Computed values

Cd3Pb (space group R-3m); LDA; calculated band gap: 0.0 eV
PbSi7C8 (space group P3m1); MACE-MPA-0 (machine-learned potential); volume: 12 Å³ per atom
Ru4PdNi3Si4 (space group Pm), +0.5% uniaxial strain along [010]; PET-OMat-S (machine-learned potential); energy relative to the unstrained cell: 0.205 meV/atom; uniaxial stress, positive in tension: 1.059 GPa
ZrTiSnS6, sheet, on the lattice of ZrTiSnSe6; r2SCAN+rVV10; calculated band gap: 1.2 eV